| Crystal | Space group | Theory | Result |
|---|---|---|---|
| Tl4ScOsO4F4 | Cmmm | hybrid DFT (HSE06) | calculated direct gap Eg^dir 2.23 eV |
| KFeCrV2O9H | P21/m | a learned potential, on a structure that the potential relaxed and DFT didn't | volume of the MLFF-optimized structure without DFT optimization 12.68 Å3/atom; ΔEf with both energy and relaxation from an ML potential instead of DFT -2.151 eV/atom; energy relative to competing phases from a machine-learning potential, on a geometry optimized with the potential but not with DFT 32 meV per atom |